Computed values

## ZnAl2 [P-3m1, #164]
vdW-DF2 results
remark: doubtful: the k-mesh, or the interpolation on it, may be too coarse
density of states within about 0.2 eV of the Fermi level: 0.355 states/eV per atom

## Ta2Si3C3Sn2 [R3m]
DFT (LDA) results
density of states within about 0.2 eV of the Fermi level: 0.613 states/eV per atom